We ran r2SCAN+rVV10 on octafluorocyclobutane adsorbed on fluorinated monoclinic HfO2(-111), with 18.3 F per nm² (coverage 0.76 per nm², intact) (remark: the surface is metastable, as it has a lower form) and found that its surface preparation energy (distortion to the adsorption geometry) is 0.04 eV, its adsorbate distortion energy is 0.02 eV, its interaction energy of the strained adsorbate and surface in the distortion/interaction analysis is -0.56 eV and its nonlocal correlation contribution to the adsorption energy (dispersion) is -0.35 eV. When CHF3 adsorbed on the clean, buckled-dimer Ge(100)-p(2×2) surface (coverage 0.78 per nm², intact) is calculated with r2SCAN+rVV10, the surface preparation energy (distortion to the adsorption geometry) is 0.00 eV, the adsorbate distortion energy is 0.00 eV, the interaction energy of the strained adsorbate and surface in the distortion/interaction analysis is -0.27 eV, the nonlocal correlation contribution to the adsorption energy (dispersion) is -0.15 eV, the ΔZPE_ads is 0.01 eV and the highest harmonic vibrational frequency of the adsorbate is 3114 cm-1.